1. tetragonal Ti₂ReHg [P4/mmm]: the bands' velocities (r2SCAN, with PBEsol's spin-orbit correction) ħω_p (r²SCAN) 3.69 eV
2. monoclinic LaPd₂In₂ [P2₁/m]: r2SCAN ħω_p (r²SCAN) 3.82 eV, ρ(300 K) for 8 nm × 8 nm wire from r2SCAN 50.8 micro-ohm cm, r2SCAN electron-phonon resistivity at 77 K in the Ziman approximation 11.04 micro-ohm cm, τ_Drude (300 K, r2SCAN) 6.9 fs, temperature coefficient of the phonon-limited resistivity at 300 K in r2SCAN 0.340 % per K, r2SCAN electrical resistivity anisotropy ratio (max/min) 2.22
3. hexagonal Pr₄N₃Br [P6₃/mmc]: r2SCAN ħω_p (r²SCAN) 2.38 eV, ρ(300 K) for 8 nm × 8 nm wire from r2SCAN 315.0 micro-ohm cm, electron-phonon resistivity at 77 K in the Ziman approximation 49.22 micro-ohm cm, τ_Drude (300 K, r2SCAN) 2.6 fs, temperature coefficient of the phonon-limited resistivity at 300 K in r2SCAN 0.379 % per K, r2SCAN electrical resistivity anisotropy ratio (max/min) 1.94
4. B2 IrAl [Pm-3m]: the bands' velocities (r2SCAN, with PBEsol's spin-orbit correction) ħω_p (r²SCAN) 3.97 eV